* low-density a-InGaZnO4 model with ρ = 5.53 g·cm⁻³, O atom (bonded to 3 In and 1 Zn; 3.26 Å from the defect) at an O vacancy (charge 0; the missing O was bonded to 2 Ga and 3 Zn; nearest metals Zn at 1.7 Å, Ga at 1.7 Å, Ga at 2.3 Å, Zn at 2.4 Å and Zn at 2.5 Å): r²SCAN (remark: not checked against measurements; a learned potential made the glass; with the core hole its sign may differ) initial-state O 1s core-level binding energy shift relative to the O average in the defect-free film 0.19 eV, initial-state O 1s core-level binding energy shift relative to the same atom in the defect-free structure 0.11 eV